orthorhombic Y-Rh-Zn compound Y5Rh6Zn in Immm, No. 71
functional: r2SCAN meta-GGA
volume-specific absorption cross-section σ_abs/V of a small sphere in H₂O (400–700 nm): 21 μm²/μm³
volume-specific absorption cross-section σ_abs/V of a small sphere in H₂O (700–1350 nm): 5.8 μm²/μm³

C6H10N2O4 in Ibam
functional: r2SCAN+rVV10
minimum H–N interatomic distance: 1.03 Å
minimum C–H interatomic distance: 1.08 Å
minimum C–O interatomic distance: 1.26 Å

hexagonal Th-Ni-In compound ThNiIn in P-62m, No. 189
functional: r2SCAN meta-GGA
interband imaginary permittivity ε″ at 0.5 eV: 48
interband imaginary permittivity ε″ at 0.75 eV: 36
interband imaginary permittivity ε″ at 1 eV: 39
interband imaginary permittivity ε″ at 1.25 eV: 42
interband imaginary permittivity ε″ at 1.5 eV: 29
interband imaginary permittivity ε″ at 2 eV: 28

monoclinic Ac5NpN6 (actinium neptunium nitride) in C2/m, No. 12
functional: r2SCAN meta-GGA
magnetic moment: 0.25 Bohr magnetons per atom